Formula, Symmetry, System, Theory, Remark, Result
conversion of [MoOCl(OH)3(H2O)]⁻ to [MoOCl2(OH)2(H2O)]⁻ in water that consumes one Cl⁻ and one H⁺ and releases one H2O, -, -, ωB97M-V/SMD//B3LYP-D4 with no outer waters and a literature proton hydration energy, "not checked against measurements, and ωB97M-V/SMD's mean absolute error on binding constants is 8.1 log units", decimal logarithm of the equilibrium constant K at 25 °C 7.6; Δ_rG° at 25 °C -43.3 kJ mol⁻¹
dissociative electron capture by gaseous RuF(CO)2 to form the RuF(CO)⁻ anion and neutral CO, -, -, ωB97M-V//ωB97X-D3(BJ), not checked against measurements, thermochemical onset at 0 K -0.12 eV
elemental rhodium, "Fm-3m, no. 225", "F interstitial defect, in 1 bar HF + 1 bar H2, provided no compound precipitates", r2SCAN+rVV10 on rescaled r2SCAN geometries, not checked against measurements, common logarithm of the equilibrium F-to-host atom ratio in solid solution at 100 °C -74.9; common logarithm of the equilibrium F-to-host atom ratio in solid solution at 400 °C -43.6; common logarithm of the equilibrium F-to-host atom ratio in solid solution at 800 °C -29.0
amorphous SiO2 surface bearing 4.1 OH groups per nm², -, "reaction O-H* + SiH3Me → O-SiH2Me* + H2 (SiH3Me = methylsilane), surface cell area 1.45 nm², p = 10 Pa", transition-state theory on HSE06-D3(BJ)//r2SCAN+rVV10, not checked against measurements; one patch of a glass that a learned potential made; the slab has a lower form, log10 k in s⁻¹ for the product desorption step at 250 °C 12.1
Sb2 cluster adsorbed on graphene, -, most stable of the structures adsorbed flat, r2SCAN+rVV10, -, "shortest intracluster Sb–Sb distance 2.48 Å; d_min to surface C 3.70 Å; net Bader charge of the cluster 0.03 e; μ_spin(cluster), Hirshfeld 0.0 Bohr magnetons; cluster/support interaction energy with the isolated cluster kept at its adsorbed geometry (positive for attraction) 0.33 eV"
amorphous Si4O5N2 network, -, "reaction Si-O + HF → Si-F + H-O of one molecule with one Si-O bond, single typical site: bond length 1.59 Å, Si under attack with 4 O neighbors, departing O with 2 Si neighbors and a bond angle of 128°", transition-state theory on r2SCAN+rVV10, not checked against measurements; a learned potential made the glass; may be several orders of magnitude too high; the attacked bond doesn't fully break; a higher saddle may lie on the way; no tunnelling or back reaction, "base-10 logarithm of the unimolecular rate constant in s⁻¹ for reaction of the pre-reactive complex at 25 °C -12.9; log10 of the rate in s⁻¹, normalized per bond, at the equilibrium gas loading for 1 bar and 25 °C -13.3"
stack of monoclinic HfO2(010) between Mo(110) electrodes, -, interface no. 1, r2SCAN, one small model of the interface, "Mo–Hf bond density at the electrode/oxide interface 5.6 per nm²; average Mo-Hf bond length at the electrode/oxide interface, from electrode to oxide 3.26 Å; Mo–O bond density at the electrode/oxide interface 14.0 per nm²; average Mo-O bond length at the electrode/oxide interface, from electrode to oxide 2.18 Å"
the reaction Mo(CH3)Cl* → Mo(CH3)* + Cl* on Mo(110), -, -, harmonic transition-state theory on optB88-vdW//rev-vdW-DF2, the same calculation in rev-vdW-DF2 missed its lab check on barriers; an earlier saddle may be higher, "base-10 logarithm of the forward reaction rate constant in s⁻¹ at 200 °C 8.6; base-10 logarithm of the forward reaction rate constant in s⁻¹ at 300 °C 9.3; base-10 logarithm of the forward reaction rate constant in s⁻¹ at 400 °C 9.8; log₁₀(k_−1/s⁻¹), reverse step, per site with θ = 1 for each reacting adsorbate, T = 300 °C 11.4"